DFT results

Q: What does rev-vdW-DF2 give for CHCCCHCC adsorbed on Ru(10-11) (remark: this method missed its lab check)?
A: The ΔE$_{f}$ [CH$_{4}$(g)/H$_{2}$(g) reference] is 5.80 eV.